Calculations on the GaN(10$\bar{1}$0)/Co interface with r²SCAN with HSE06 band edges (remark: this method failed its lab check) yield an n-type SBH of 0.98 eV and a p-type SBH of 2.17 eV.
With r²SCAN with HSE06 band edges, we obtain for the GaN(000$\bar{1}$)/FeB$_4$ interface (remark: this method failed its lab check) an n-type SBH of 0.01 eV and a p-type SBH of 3.14 eV.
Calculations on the GaN(10$\bar{1}$0)/Ni$_3$Sn$_4$ interface with r²SCAN with HSE06 band edges (remark: this method failed its lab check) yield an n-type SBH of 0.99 eV and a p-type SBH of 2.16 eV.
With r²SCAN with HSE06 band edges, we obtain for NiSi2 on Si(001), with segregated Bi (remark: this method failed its lab check) an n-type SBH of -0.05 eV and a p-type SBH of 1.17 eV.
Calculations on Fm-3m La(111) on P63mc AlN(10-10) with r²SCAN+rVV10 with HSE06 band edges (remark: this method failed a lab check: a barrier's change between two metals on one substrate) yield an n-type SBH of 2.26 eV and a p-type SBH of 3.38 eV.
Calculations on the 3C-SiC(110)/CaAl$_2$ interface with r²SCAN with HSE06 band edges (remark: this method failed its lab check) yield an n-type SBH of 0.71 eV and a p-type SBH of 1.51 eV.
With r²SCAN+rVV10 with HSE06 band edges, we obtain for P-3m1 Sb2Te(0001) on Pbca HfO2(010) (remark: this method failed a lab check: a barrier's change between two metals on one substrate) an n-type SBH of 2.21 eV and a p-type SBH of 3.80 eV.
With r²SCAN, we obtain for Cl as an interstitial at the interface of NiSi(101) on Si(111) (1.95×10¹⁴ per cm²) (remark: another sort of site lies lower; a lone dopant may differ; an idealized interface; this method failed its lab check) a Schottky barrier height for electrons of 0.60 eV and a Schottky barrier height for holes of 0.18 eV.
Calculations on the AlN(0001)/Pd$_2$B interface with r²SCAN with HSE06 band edges (remark: this method failed its lab check) yield an n-type SBH of 2.89 eV and a p-type SBH of 2.72 eV.
Calculations on Ho(10$\bar{1}$0) on top of BaWO$_4$(001) with r²SCAN+rVV10 with HSE06 band edges (remark: this method failed a lab check: a barrier's change between two metals on one substrate; 4f levels left out) yield an n-type SBH of 1.03 eV and a p-type SBH of 5.19 eV.
Calculations on the Si(111)/Ru$_2$Si interface, with segregated Se with r²SCAN with HSE06 band edges (remark: this method failed its lab check) yield an n-type SBH of 0.42 eV and a p-type SBH of 0.70 eV.
Calculations on I4/mmm Pt2Si(112) on P4mm BaTiO3(110) with r²SCAN+rVV10 with HSE06 band edges (remark: this method failed a lab check: a barrier's change between two metals on one substrate) yield an n-type SBH of 0.02 eV and a p-type SBH of 3.27 eV.